Formula	System	Theory	Remark	min(a$_{pc}$, b$_{pc}$, c$_{pc}$) [Å]	Intermediate pseudocubic lattice parameter [Å]	Largest pseudocubic lattice parameter [Å]
monoclinic (P21/c) ZrO2 with Sc on 3.12% of the cation sites and H on 1.56% of the anion sites	stress-free, one quasi-random Zr31ScO63H cell	r2SCAN	not checked against measurements	5.156	5.215	5.333
(La, F)-codoped Pbcn Hf$_{0.5}$Zr$_{0.5}$O$_{2}$ with 3.12% of the cations replaced by La and 1.56% of the anions by F	stress-free, one quasi-random Zr16Hf15LaO63F cell	PBEsol	not checked against measurements	4.977	5.208	5.693
antipolar orthorhombic Hf$_{0.5}$Zr$_{0.5}$O$_{2}$ (space group Pbca) in which scandium substitutes for 3.12% of the cations and fluorine for 1.56% of the anions	stress-free, one quasi-random Zr16Hf15ScO63F cell	r²SCAN+rVV10	not checked against measurements	5.012	5.069	5.238
antipolar Pbca phase of Hf$_{0.5}$Zr$_{0.5}$O$_{2}$ with Al and W substituted on 12.5% and 6.25% of the cation sites, respectively	stress-free, one quasi-random Hf13Zr13Al4W2O64 cell	LDA	not checked against measurements	4.918	4.971	5.141
o-ZrO$_{2}$ (Pca2₁, polar)	clamped to the polar phase's (011) plane at 0% biaxial strain, in its own lowest orientation	r2SCAN	not checked against measurements	5.071	5.097	5.286
antipolar o-Hf$_{0.5}$Zr$_{0.5}$O$_{2}$ (Pbca) with 3.12% Zn cation substitution compensated by 1.56% vacancies on the O sublattice	clamped to the polar phase's (001) plane at -2% biaxial strain, in its own lowest orientation, one quasi-random Zr16Hf15ZnO63 cell	r²SCAN+rVV10	not checked against measurements	4.937	5.138	5.243
antipolar orthorhombic ZrO$_{2}$ (space group Pbca) in which yttrium substitutes for 3.12% of the cations and hydrogen for 1.56% of the anions	stress-free, one quasi-random Zr31YO63H cell	r2SCAN	not checked against measurements	5.052	5.108	5.273
t-phase Hf$_{0.25}$Zr$_{0.75}$O$_{2}$ (P42/nmc) with 6.25% La (cation-site basis) and 1.56% compensating O vacancies (O-site basis)	stress-free, one quasi-random Zr23Hf7La2O63 cell	r2SCAN	not checked against measurements; the tetragonal cell has distorted in this method	5.126	5.136	5.261
non-polar orthorhombic (Pbcn) HfO2 with Si on 6.25% of the cation sites and Ce on 6.25% of the cation sites	stress-free, one quasi-random Hf28Si2Ce2O64 cell	PBEsol	not checked against measurements	4.942	5.136	5.610
La-doped orthorhombic Pbcn HfO$_{2}$ with 6.25% of cation sites doped and charge-compensating O vacancies on 1.56% of O sites	clamped to the polar phase's (111) plane at +2% biaxial strain, in its own lowest orientation, one quasi-random Hf30La2O63 cell	PBEsol	not checked against measurements	5.048	5.216	5.514